Task: estimate the HSE06 result for Pt on the Ga site in wurtzite GaN (charge +1, spin 1, about Cs symmetry, nucleus: Ga with 4 N at 1.93 to 1.96 Å, 3.22 Å from the atom with the most spin) (remark: the ground state is unsure; the isotropic part lacks core polarization).
Answer: isotropic ⁶⁹Ga hyperfine coupling a -19.1 MHz and axial ⁶⁹Ga hyperfine coupling b (A∥ = a + 2b) 0.66 MHz